First-principles data

* (10-10)-oriented Ti3GeC2 surface (#194): DFT-r2SCAN work function 4.0 eV
* (201)-oriented CuYSb2 surface (#129): DFT-PBEsol work function 4.3 eV
* VFe (Pm-3m), (111) surface: DFT-r2SCAN work function 3.9 eV
* Sc5S6 (C2/m), (131) surface: DFT-r2SCAN work function 3.1 eV
* TiMo7 (P4/mmm), (111) surface: DFT-r2SCAN work function 4.0 eV
* Co2MnSn (Fm-3m), (110) surface: DFT-r2SCAN work function 4.5 eV
* (130)-oriented eta-Sn4Au surface (#68): DFT-r2SCAN work function 4.1 eV
* (121)-oriented Ni5YB2 surface (#71), spin polarisation off: DFT-r2SCAN work function 4.3 eV
* (110)-oriented Tl4AgTb5 surface (#123): DFT-r2SCAN work function 3.5 eV
* (110)-oriented A15 CoV3 surface, spin polarisation off: DFT-r2SCAN work function 4.1 eV
* (101)-oriented IrMg4Ca surface (#51): DFT-r2SCAN work function 3.1 eV
* (10-12)-oriented IrB3 surface (#194): DFT-r2SCAN work function 4.8 eV
* (100)-oriented Pb2Pt surface (#225): DFT-r2SCAN work function 4.4 eV
* (01-18)-oriented Ga2Ta5C3 surface (#166): DFT-r2SCAN work function 3.9 eV
* (001)-oriented Sr5Si7 surface (#11): r2SCAN+rVV10 work function 1.8 eV
* (110)-oriented L12 Pt3Y surface (#221): DFT-r2SCAN work function 4.3 eV